rev-vdW-DF2 gives ZnInGa [C2/m] an electronic density of states near the Fermi level (within about 0.2 eV) of 0.358 states/eV per atom. r²SCAN gives a neutral aluminum-site vacancy (site 2 of 3) in RuCu4Al10 [I4/mmm] (30-atom supercell, referenced to the pure elements) an energy of formation of 2.19 eV. r²SCAN gives substitutional sodium on the strontium site in Sr2Zn4AlSn3 [P-4m2] (1-in-8 replacement) an electronic density of states near the Fermi level (within about 0.4 eV) of 0.231 states/eV per atom. HSE03 predicts that Ba6Pt2Au [P-31m] has an electronic density of states near the Fermi level (within about 0.4 eV) of 0.622 states/eV per atom. MACE-MPA-0 (machine-learned potential) gives NbAuAl [P63/mmc] a heat of formation of -0.31 eV/atom. TASK gives BrI [Cmcm] a calculated bandgap energy of 1.62 eV. GGA-PBEsol predicts that substitutional zinc on the gallium site in La2Ga2Sn [P4/mbm] (1-in-12 replacement) has an electronic density of states near the Fermi level (within about 0.4 eV) of 0.649 states/eV per atom. LDA gives Se substituting for As (next to 1 B) in Al4B2As3Sb3 [Cm] (16.7% Se) a calculated electronic gap between occupied and empty levels of 0.000 eV. HSE predicts that Nb4NiP [P4/mcc] has an electronic density of states near the Fermi level (within about 0.4 eV) of 0.615 states/eV per atom. N12 predicts that a Sc6RuGe2(10-10) slab [P-62m] (6.2 Å thin film) has a work function Φ of 2.78 eV. MEAM (force field) predicts that V2Pt [Fmmm] has a G_VRH of 86.27 GPa, a modulus of elasticity (Hill average) of 225.5 GPa, a stiffness matrix element C11 of 548.4 GPa, a stiffness matrix element C12 of 105.2 GPa, a stiffness matrix element C13 of 104.9 GPa and a stiffness matrix element C33 of 207.2 GPa. GGA-PBEsol predicts that a neutral oxygen-site vacancy (site 1 of 4) in monazite-type CaSeO4 (supercell size: 24 atoms) has an average outward breathing displacement of the defect's nearest neighbours of -0.273 Å and a maximum host-atom displacement of 0.377 Å.